compound & space group & case & functional & remark & surface energy [J/m²] \\
\hline
ordered Ba1.5Ca1.5SbN & #194 & (21-30) surface & r2SCAN+rVV10 & perhaps lowered by a distortion & 0.86 \\
Nb3Mo3AlSn & Pmm2 & (210) surface & r2SCAN+rVV10 & - & 2.72 \\
gadolinium cuprate (Gd2CuO4) & #139 & (103) surface & r²SCAN & may be polar & 1.25 \\
TaNbB & Cmcm & (150) surface & r2SCAN+rVV10 & - & 3.28 \\
AcHg2O & P21/m & (013) surface & r²SCAN & - & 0.61 \\
RbCO2N3 & #6 & (110) surface & r²SCAN & - & 0.10 \\
Mn3Al2B2 & #10 & (001) surface & r²SCAN & - & 1.93 \\
Zr3Si & #86 & (101) surface & r²SCAN & - & 1.85 \\
Al2Se2S & #44 & (100) surface & r²SCAN & - & 0.49 \\
PrRhIn4 & #51 & (212) surface & r2SCAN+rVV10 & - & 1.09 \\
ErCuSe2 & #156 & (10-13) surface & r²SCAN & - & 0.47 \\
Ti2AlGe3 & #38 & (113) surface & r²SCAN & - & 1.38 \\